[rigid-ion Morse (force field)] tetragonal ordered Mg0.25Zn0.75O (P-4m2, No. 115), uniaxial strain ε = +1.5% along [110]: lowest Γ-point phonon frequency excluding acoustic modes (imaginary reported as negative) = 113.0 1/cm
[PET-OMat-S+D3(BJ) (machine-learned potential)] wurtzite indium phosphide (P63mc, No. 186): lowest Γ-point phonon frequency excluding acoustic modes (imaginary reported as negative) = 49.64 1/cm
[PET-OMat-S (machine-learned potential)] cubic Al4PN3 (P-43m, No. 215): lowest Γ-point phonon frequency excluding acoustic modes (imaginary reported as negative) = 231.3 1/cm
[PET-OMat-S (machine-learned potential)] tetragonal Ba2ZrPbO6 (P4/mmm, No. 123): lowest Γ-point phonon frequency excluding acoustic modes (imaginary reported as negative) = -40.58 1/cm
[DFT (PBEsol)] CuNi3 (Pm-3m), at 2 GPa: lowest Γ-point phonon frequency excluding acoustic modes (imaginary reported as negative) = 210.2 1/cm
[PET-MAD-S 1.6 (machine-learned potential)] trigonal Au3InSn4 (P-3m1, No. 164): lowest Γ-point phonon frequency excluding acoustic modes (imaginary reported as negative) = 14.51 1/cm
[DFT (PBEsol)] Au2Ga (I4/mmm): lowest Γ-point phonon frequency excluding acoustic modes (imaginary reported as negative) = 86.03 1/cm
[MACE-MPA-0 (machine-learned potential)] Ga5BN3P3 (Cm): lowest Γ-point phonon frequency excluding acoustic modes (imaginary reported as negative) = -377.0 1/cm
[DFT-LDA] R8 Si (R-3), +2% biaxial strain in the (0001) plane: lowest Γ-point phonon frequency excluding acoustic modes (imaginary reported as negative) = 132.4 1/cm
[SevenNet-l3i5 (machine-learned potential)] orthorhombic Sn2N2S (Immm, No. 71): lowest Γ-point phonon frequency excluding acoustic modes (imaginary reported as negative) = -101.8 1/cm
[DFT (PBE)] tetragonal RbMg2AsS (I-4m2, No. 119), in the RbCd2AsS lattice: lowest Γ-point phonon frequency excluding acoustic modes (imaginary reported as negative) = 39.66 1/cm
[DFT (PBE)] gallium telluride, nanosheet: lowest Γ-point phonon frequency excluding acoustic modes (imaginary reported as negative) = 42.15 1/cm